Simulation summary

* Ti$_2$Na$_2$RbCsO$_6$ (No. 38): r²SCAN (remark: doubtful: the cell and its end members may not have kept one structure) CsNaTiO$_3$–RbNaTiO$_3$ mixing energy (Cmcm endmembers as reference) 2.884 meV/atom